Computed values

When the N interstitial (N_i) in Al2 Cu1 (I4/mcm) (most stable site, N next to 4 Al, N taken from N2 gas) is calculated with RPBE on rescaled r2SCAN geometries (remark: not checked against measurements), the E_sol (no ZPE) is -0.80 eV and the ΔE_sol (with r2SCAN ZPE correction) is -0.77 eV. We ran rev-vdW-DF2 on r2SCAN+rVV10 geometries on one NO molecule in a-Si:H with 10 at.% H (H12Si108 model) (at one cell's lowest site, centred 2.33 Å from the nearest atom of the undisturbed glass, closest contact N to H 2.24 Å) (remark: not checked against measurements; a learned potential made the glass; the search can miss sites where the gas takes an electron or reacts; for the intact gas, which may also react with the glass) and found that its solution energy (relative to the free gas, negative if bound) is -0.21 eV. When one NH3 molecule in a-SiO2 after densification (at one cell's lowest site, centred 2.12 Å from the nearest atom of the undisturbed glass, closest contact N to Si 1.92 Å) is calculated with r2SCAN+rVV10 (remark: not checked against measurements; the glass is a bond-switching model), the solution energy (relative to the free gas, negative if bound) is -0.61 eV and the ZPE correction to the solution energy is 0.19 eV. When one He atom in a-GeS2 (at one cell's lowest site, centred 3.11 Å from the nearest atom of the undisturbed glass, closest contact He to S 3.15 Å) is calculated with PBE0-D3(BJ) on r2SCAN+rVV10 geometries (remark: not checked against measurements; a learned potential made the glass), the solution energy (relative to the free gas, negative if bound) is -0.02 eV. When an Cu atom inserted into amorphous La2Si2O7 (charge +1, Fermi level at mid-gap, mean over cells' lowest sites) is calculated with DD-PBE0 on r2SCAN geometries (remark: not checked against measurements; a learned potential made the glass; the glass settled further in some cells), the E_sol vs. isolated Cu atom is -2.65 eV. When an extra Cd atom in organosilicate glass (SiCOH) with CH2 as a quarter of its bridges (charge 0, mean over cells' lowest sites) is calculated with DFT-r2SCAN (remark: not checked against measurements; the glass is a bond-switching model), the formation energy in the Cd-rich limit (bulk Cd reference) is 0.95 eV and the E_sol vs. isolated Cd atom is -0.12 eV. We ran optB86b-vdW on r2SCAN geometries on a substitutional Cu dopant (CuW) in W (Im-3m) (remark: not checked against measurements) and found that its Cu defect formation energy (reference: elemental bulk Cu) is 1.40 eV. When an additional Ca atom dissolved in a-SiC:H (42% H) (charge +2, Fermi level at mid-gap, mean over cells' lowest sites) is calculated with DFT-r2SCAN (remark: not checked against measurements; the glass is a bond-switching model), the formation energy in the Ca-rich limit (bulk Ca reference) is 1.00 eV and the E_sol vs. isolated Ca atom is -1.10 eV. We ran optB86b-vdW on r2SCAN geometries on a substitutional Co impurity at the N site (CoN) in N1 Zr1 (Fm-3m) (rich limits set by the pure elements or spontaneous vacancies, ignoring other compounds) (remark: not checked against measurements) and found that its E_sol(Co), Zr-rich, μ_Co = E_bulk(Co) is 1.66 eV and its E_sol(Co), N-rich, μ_Co = E_bulk(Co) is 4.48 eV. When the Ta interstitial (Ta_i) in Hf1 N1 (Fm-3m) is calculated with RPBE on r2SCAN geometries (remark: not checked against measurements), the Ta defect formation energy (reference: elemental bulk Ta) is 11.10 eV. When one H2O molecule in a-HfSiO4 (at one cell's lowest site, centred 2.5 Å from the nearest atom of the undisturbed glass, closest contact H to O 1.63 Å) is calculated with PBE0-D3(BJ) on r2SCAN+rVV10 geometries (remark: not checked against measurements; a learned potential made the glass; for the intact gas, which may also react with the glass), the solution energy (relative to the free gas, negative if bound) is -1.18 eV. When an extra Ir atom in hydrogenated amorphous silicon nitride (SiN:H) with 20% H (charge -1, Fermi level at mid-gap, mean over cells' lowest sites) is calculated with DFT-r2SCAN (remark: not checked against measurements; the glass is a bond-switching model), the formation energy in the Ir-rich limit (bulk Ir reference) is 1.03 eV and the E_sol vs. isolated Ir atom is -6.07 eV.